Calculated properties

r2SCAN+rVV10//rev-vdW-DF2 predicts that SiHN(C(CH3)(NCH3))(CH3)* → SiN(C(CH3)(NCH3))(CH3)* + H* on the Ru(0001) surface (remark: the same calculation in rev-vdW-DF2 missed its lab check) has an activation barrier from the adsorbed reactant of 0.26 eV.
optB88-vdW//rev-vdW-DF2 predicts that the elementary step Zn(C2H5)F* + * → ZnF* + C2H5* on Mo(110) (remark: the same calculation in rev-vdW-DF2 missed its lab check) has an activation barrier from the adsorbed reactant of 0.04 eV and an energy of the transition state relative to the gas-phase reactant of -1.80 eV.